Simulation summary

Calculations on the C_Si–H complex near the interface between SiO2 and the polar faces of 4H-SiC (3.2 Å from the SiO2/4H-SiC(0001) Si-face interface (interface 1), on the 4H-SiC side) with DFT (r2SCAN) (remark: one site in one model; the passivant doesn't stay bonded at the defect; not checked against measurements) yield a binding energy (positive if bound) relative to interstitial H 7.0 Å into the 4H-SiC (Fermi level at the VBM of 4H-SiC) of 2.05 eV and a binding energy (positive if bound) relative to interstitial H 7.0 Å into the 4H-SiC (Fermi level at mid-gap of 4H-SiC) of 2.26 eV.